## 4H-silver (P6_3/mmc), substitutional iridium impurity (site 2 of 2), on 1 of 36 sublattice sites
r2SCAN-L results
remark: doubtful: the k-mesh, or the interpolation on it, may be too coarse
DOS near E_F (about ±0.4 eV): 0.317 states/eV per atom

## Zr3Pd2Zn (P4mm), gold incorporated on the palladium sublattice (13-fold site), on 1 of 8 sublattice sites
TM results
DOS near E_F (about ±0.4 eV): 0.785 states/eV per atom